DFT results

| formula | space group | case | method | result |
|---|---|---|---|---|
| Sr5As2OSe | Cmc21 | for T = 600 K | r2SCAN+rVV10 | phonon thermal conductivity along the a axis 1.1 W/m·K; κ_ph ∥ b 0.62 W/m·K; lattice thermal conductivity along the c axis 0.58 W/m·K |
| Ca5Cr3O12Cl | P63 | - | r2SCAN+U | rms vibrational amplitude of oxygen in the c direction at 298 K 0.104 Å; rms vibrational amplitude of oxygen in a direction perpendicular to c at 298 K 0.118 Å |